Simulation summary

- C14H20N2O10 (P-1, no. 2): r2SCAN+rVV10 Bader volume averaged over C sites 7.7 Å^3, Bader volume averaged over H sites 4.2 Å^3, Bader volume averaged over O sites 17.1 Å^3, Bader volume averaged over N sites 9.9 Å^3
- NbSI (F-43m): r2SCAN+rVV10 Bader volume averaged over Nb sites 14.2 Å^3, Bader volume averaged over S sites 26.6 Å^3, Bader volume averaged over I sites 35.7 Å^3
- La2Rh4PtSn3 (P-4m2): DFT-r2SCAN Bader volume averaged over La sites 22.0 Å^3, Bader volume averaged over Rh sites 21.2 Å^3, Bader volume averaged over Pt sites 22.4 Å^3, Bader volume averaged over Sn sites 20.1 Å^3
- PtCuAl (Fdd2, no. 43): DFT-r2SCAN Bader volume averaged over Pt sites 22.5 Å^3, Bader volume averaged over Cu sites 12.5 Å^3, Bader volume averaged over Al sites 5.6 Å^3
- MnCoPtGa (F-43m, no. 216): DFT-r2SCAN Bader volume averaged over Mn sites 10.1 Å^3, Bader volume averaged over Co sites 12.1 Å^3, Bader volume averaged over Pt sites 19.9 Å^3, Bader volume averaged over Ga sites 11.4 Å^3
- PdAg5Au4 (P4/mmm, no. 123): DFT-r2SCAN Bader volume averaged over Pd sites 16.6 Å^3, Bader volume averaged over Ag sites 15.7 Å^3, Bader volume averaged over Au sites 18.9 Å^3
- Li2MgN2H2 (Pbcn): DFT-r2SCAN Bader volume averaged over Li sites 3.1 Å^3, Bader volume averaged over Mg sites 5.4 Å^3, Bader volume averaged over N sites 21.2 Å^3, Bader volume averaged over H sites 4.4 Å^3
- Li3Sr3La5O12 (Pm, no. 6): DFT-r2SCAN Bader volume averaged over Li sites 2.9 Å^3, Bader volume averaged over Sr sites 16.6 Å^3, Bader volume averaged over La sites 18.4 Å^3, Bader volume averaged over O sites 15.2 Å^3
- LaY2Ni2 (C2/c, no. 15): DFT-r2SCAN Bader volume averaged over La sites 27.6 Å^3, Bader volume averaged over Y sites 20.4 Å^3, Bader volume averaged over Ni sites 26.0 Å^3
- SrPt2AlSn (P2_1/m, no. 11): DFT-r2SCAN Bader volume averaged over Sr sites 18.6 Å^3, Bader volume averaged over Pt sites 30.0 Å^3, Bader volume averaged over Al sites 8.7 Å^3, Bader volume averaged over Sn sites 20.8 Å^3
- LaPdCu2Ga2 (Cmmm, no. 65): DFT-r2SCAN Bader volume averaged over La sites 21.9 Å^3, Bader volume averaged over Pd sites 20.9 Å^3, Bader volume averaged over Cu sites 15.2 Å^3, Bader volume averaged over Ga sites 15.2 Å^3
- Mg2Ag8Al (Immm, no. 71): DFT-r2SCAN Bader volume averaged over Mg sites 6.2 Å^3, Bader volume averaged over Ag sites 21.6 Å^3, Bader volume averaged over Al sites 9.8 Å^3